First-principles data

intermetallic Mo7Ag (P4/mmm) by PBEsol → lowest q = 0 optical phonon frequency ν_opt (minus sign if imaginary) 97.90 1/cm
CsRbLi2Hg2S4 (Cmm2) by AM05 → mean atomic volume 25.7 A^3/atom
Zn3In2O6 (zinc indium oxide) (R3m) by PET-OMAD-S (machine-learned potential) → lowest q = 0 optical phonon frequency ν_opt (minus sign if imaginary) 51.84 1/cm
Na2KSbSeS3 (Cm) by PET-OMAD-S+D3(BJ) (machine-learned potential) → lowest q = 0 optical phonon frequency ν_opt (minus sign if imaginary) 64.02 1/cm
La2S3 (lanthanum sulfide) (C2/m) by r²SCAN → calculated VBM–CBM gap 2.50 eV; vs experiment: La2S3 (phase not stated): band gap = 2.8 eV
Cd2AgCuBa2S5 (Cm), (001) plane strained biaxially by +2.25%, remaining dimensions unchanged by r²SCAN (remark: without LO-TO splitting) → highest optical phonon frequency at Γ 295 1/cm
Ga3P2As (Imm2) by LDA → mean atomic volume 20.8 A^3/atom
Nb4B2SnTe (P-6m2) by MACE-MPA-0 (machine-learned potential) (remark: without LO-TO splitting) → highest optical phonon frequency at Γ 475 1/cm
intermetallic FeSn (Cmmm) by r²SCAN → net magnetic moment μ 1.20 Bohr magnetons per atom
intermetallic ZrTiMnPd (P4mm) by HSE06 → mean density of states in a window of roughly ±0.4 eV centred on EF 0.545 states/eV per atom
intermetallic MnFe2Co (I4/mmm) by r²SCAN (remark: doubtful: it relaxed to a cell whose proportions differ from the given one's by over 8%) → mean atomic volume 12.3 A^3/atom
HfZr2TiN2 (hafnium zirconium titanium nitride) (Amm2) by LDA → calculated VBM–CBM gap 0.00 eV